First-principles data

When BH6Rb3 in #36 is calculated with r²SCAN, the calculated E_gap is 3.9 eV.
When O12Rb2TeW3 in #159 is calculated with r²SCAN, the electron occupation of the 5p subshell per tellurium atom is 1.9, the VBM-referenced center of mass of the occupied Te 5p partial DOS is -3.60 eV, the electron occupation of the 2p subshell per oxygen atom is 4.9 and the VBM-referenced center of mass of the occupied O 2p partial DOS is -2.43 eV.
We ran r2SCAN+U on Fe3InO12Sr4 in #229 and found that its zz component of the Sr electric-field-gradient tensor in its principal axis system is 2.11 ×10²¹ V/m², its asymmetry parameter η of the Sr EFG tensor is 0.00, its unsigned quadrupole coupling constant (QCC) of Sr is 15.6 MHz, its maximum strontium nuclear quadrupole resonance (NQR) frequency is 2.60 MHz, its zz component of the Fe electric-field-gradient tensor in its principal axis system is -5.47 ×10²¹ V/m² and its asymmetry parameter η of the Fe EFG tensor is 0.00.
When LaBiO2Te in I4mm is calculated with r²SCAN, the formation energy per atom is -2.1 eV per atom.
When As2Cr3Fe3Ge in #189 is calculated with r²SCAN, the electron occupation of the 4p subshell per germanium atom is 3.4, the occupied Ge 4p band center relative to the Fermi level is -4.00 eV, the electron occupation of the 4s subshell per arsenic atom is 1.6, the occupied As 4s band center relative to the Fermi level is -12.20 eV, the electron occupation of the 4p subshell per arsenic atom is 4.0 and the occupied As 4p band center relative to the Fermi level is -4.42 eV.
We ran r²SCAN on BaZrSi2O7 in P21/c and found that its energy above the convex hull is 0.0 meV/atom, its E_coh per atom is 6.70 eV per atom and its density is 4.26 g cm⁻³.
We ran r²SCAN on ordered Mg0.5Zn0.5Ga in #63 and found that its ε″ (interband, 3 eV) is 16 and its ε″ (interband, 5 eV) is 2.5.
We ran r2SCAN+U on F6SiV in #148 and found that its elastic constant C15 is -17.9 GPa.
We ran r2SCAN+U+rVV10 on Cl6LiTiTl2 in #12 and found that its energy separation to the next valence band of the same spin is 1.55 eV.
When CaLaO4Ti in #39 is calculated with r2SCAN+U, the average QTAIM atomic volume of Ca is 12.3 Å³, the average QTAIM atomic volume of La is 18.6 Å³, the average QTAIM atomic volume of Ti is 7.6 Å³ and the average QTAIM atomic volume of O is 14.0 Å³.
We ran r²SCAN on Y2CrAgC in P4/mmm and found that its unscreened Drude plasma energy is 3.32 eV, its minimum unscreened plasma energy over polarizations is 2.84 eV, its ħω of the lowest plasmon is 12.68 eV, its fraction of incident sunlight absorbed by an opaque specimen is 53 %, its T_vis of a 10 nm film is 37 % and its width of the hyperbolic frequency range is 0.00 eV.
When Co2Ga4La3 in #12 is calculated with r²SCAN, the elastic constant C44 is 37.8 GPa, the elastic constant C55 is 22.9 GPa, the elastic constant C66 is 37.5 GPa, the elastic constant C15 is 15.3 GPa, the elastic constant C25 is 1.7 GPa and the elastic constant C35 is 5.8 GPa.
When Cs3N3Tc in #12 is calculated with r2SCAN+rVV10, the hole effective mass mh* at 4° to the [101] axis is 0.83 mₑ, the hole eff. mass (b direction) is 3.4 mₑ and the hole effective mass mh* at 4° to the [10−1] axis is 4.4 mₑ.
When Lu2W3O12 (lutetium tungstate) in #15 is calculated with HSE06, the calculated smallest direct band-gap energy Eg,dir is 5.30 eV, the calculated energy gap including spin-orbit interaction is 5.21 eV and the calculated minimum direct band gap with spin-orbit coupling is 5.28 eV.
When AsBiMg2Na2 in #99 is calculated with r2SCAN+rVV10, the unsigned quadrupole coupling constant (QCC) of Bi is 188 MHz, the maximum bismuth nuclear quadrupole resonance (NQR) frequency is 31.3 MHz, the zz component of the As electric-field-gradient tensor in its principal axis system is -2.66 ×10²¹ V/m², the asymmetry parameter η of the As EFG tensor is 0.00, the unsigned quadrupole coupling constant (QCC) of As is 20.0 MHz and the maximum arsenic nuclear quadrupole resonance (NQR) frequency is 9.99 MHz.
We ran r2SCAN+rVV10 on C22H18Cu4I4N4S2 in #2 and found that its elastic constant C11 is 28.5 GPa, its elastic constant C12 is 12.9 GPa, its elastic constant C13 is 4.7 GPa, its elastic constant C22 is 22.8 GPa, its elastic constant C23 is 10.4 GPa and its elastic constant C33 is 24.9 GPa.
When AuCaTe3Y in #62 is calculated with r2SCAN+rVV10 shifted to the HSE06 gap, the refractive index na at 589 nm is 3.85, the nb(589 nm) is 3.57 and the refractive index along the c axis at 589 nm is 3.67.
We ran r²SCAN on MgHf3Rh4 in R-3m and found that its distance between the nearest hafnium and rhodium atoms is 2.71 Å and its distance between the nearest magnesium and rhodium atoms is 2.82 Å.
When AgAsCs2I6 in #225 is calculated with r2SCAN+rVV10, the electron density-of-states effective mass is 0.47 mₑ, the effective DOS Nc (T = 300 K) is 8e+18 per cm³, the energy of the next conduction band above the lowest one is 2.47 eV, the hole effective mass is 0.34 mₑ, the valence-band density-of-states effective mass is 0.99 mₑ and the effective valence band density of states (300 K) is 2.5e+19 per cm³.
When delafossite AgLuO2 in #166 is calculated with r²SCAN, the zz component of the O electric-field-gradient tensor in its principal axis system is 5.71 ×10²¹ V/m², the asymmetry parameter η of the O EFG tensor is 0.00, the unsigned quadrupole coupling constant (QCC) of O is 3.53 MHz and the maximum oxygen nuclear quadrupole resonance (NQR) frequency is 1.06 MHz.
When C24H22CuN4O8 in #2 is calculated with r2SCAN+rVV10, the distance between the nearest hydrogen and oxygen atoms is 0.99 Å, the distance between the nearest nitrogen and hydrogen atoms is 1.02 Å, the distance between the nearest hydrogen and carbon atoms is 1.08 Å, the distance between the nearest carbon and oxygen atoms is 1.22 Å, the distance between the nearest nitrogen and carbon atoms is 1.33 Å and the NN C–C separation is 1.37 Å.
We ran r2SCAN shifted to the HSE06 gap on LuN7RaSi4 in #186 and found that its ordinary refractive index at 589 nm is 2.20 and its refractive index along the c axis at 589 nm is 2.21.
We ran r²SCAN on AgGa2Mg3Y3 in #189 and found that its rigidity modulus is 42.7 GPa, its Young's modulus (Y) is 105 GPa, its Poisson's ratio (μ) is 0.23, its density is 4.76 g cm⁻³, its B is 64.6 GPa and its universal anisotropy factor AU is 0.56.
We ran r²SCAN on CaPdSr3 in #12 and found that its distance between the nearest calcium and palladium atoms is 2.87 Å, its distance between the nearest strontium and palladium atoms is 2.99 Å and its NN Sr–Sr separation is 4.05 Å.